Simulation summary

HSE06 run on Cs4IrS2O2 (space group P-1) (remark: doubtful: it includes the strain energy of another functional's geometry) finished: ΔE_mix vs. C2/m Cs4IrO4 and C2/m Cs4IrS4 = -10.49 meV/atom
LDA run on Cs4IrS3O (space group P1) (remark: not the ground state; doubtful: it includes the strain energy of another functional's geometry) finished: ΔE_mix vs. C2/m Cs4IrO4 and C2/m Cs4IrS4 = 20.55 meV/atom